Computed values

DFT-r2SCAN predicts that LiAcOTe in No. 129 has a computed minimum vertical gap between the valence and conduction bands of 2.86 eV and a computed band-gap energy (incl. SOC) of 2.56 eV.

DFT-HSE06 predicts that RbAgS in Cmcm has a computed minimum vertical gap between the valence and conduction bands of 3.42 eV and a computed band-gap energy (incl. SOC) of 3.01 eV.

DFT-HSE06 gives BaAl₂Sb₂ in No. 166 a computed minimum vertical gap between the valence and conduction bands of 0.73 eV, a computed band-gap energy (incl. SOC) of 0.05 eV and a computed direct band gap with SOC of 0.70 eV.

DFT-HSE06 predicts that C₇H₈MnO₇ in No. 154 has a computed minimum vertical gap between the valence and conduction bands of 3.79 eV.